Computed values

Task: estimate the HSE06 result for trigonal Ti2Co2NiSi4 [P-3m1].
Answer: density of states within about 0.2 eV of the Fermi level 0.344 states/eV per atom